First-principles data

the gas-phase reaction Si(OMe)3(OPh) → Si(OMe)3 + OPh was studied in r2SCAN-D4//PBE0-D3(BJ) (remark: not checked against measurements), where its bond dissociation enthalpy at 298 K equals 414.5 kJ/mol.
the gas-phase reaction Si(OH)3 → Si(OH)2 + OH was studied in CCSD(T)//PBE0-D3(BJ) (remark: not checked against measurements), where its bond dissociation enthalpy at 298 K equals 328.1 kJ/mol.
Within PBE0-D3(BJ), the gas-phase reaction SnMe3(Me-amd) → SnMe2(Me-amd) + Me (Me-amd: N,N'-dimethylacetamidinato) is found to have a bond dissociation enthalpy at 298 K of 275.3 kJ/mol and a reaction entropy at 298 K and 1 bar of 175 J/(mol K).
the gas-phase reaction ZnCl(OSiMe3) → ZnCl + OSiMe3 was studied in PBE0-D3(BJ) (remark: not checked against measurements), where its bond dissociation enthalpy at 298 K equals 402.9 kJ/mol and its reaction entropy at 298 K and 1 bar equals 158 J/(mol K).
Within CCSD(T)//PBE0-D3(BJ), the gas-phase reaction ZnH(NiPr2) → ZnH + NiPr2 (remark: not checked against measurements) is found to have a bond dissociation enthalpy at 298 K of 331.4 kJ/mol.
Within PBE0-D3(BJ), the gas-phase reaction CoCp(C2H4)(CO) → CoCp(C2H4) + CO (remark: this method missed its lab check) is found to have a bond dissociation enthalpy at 298 K of 110.5 kJ/mol and a reaction entropy at 298 K and 1 bar of 175 J/(mol K).
Within r2SCAN-D4//PBE0-D3(BJ), the gas-phase reaction YCp3(PMe3) → YCp3 + PMe3 (remark: not checked against measurements) is found to have a bond dissociation enthalpy at 298 K of 87.9 kJ/mol.
Within r2SCAN-D4//PBE0-D3(BJ), the gas-phase reaction MnBr2 → MnBr + Br is found to have a bond dissociation enthalpy at 298 K of 380.8 kJ/mol.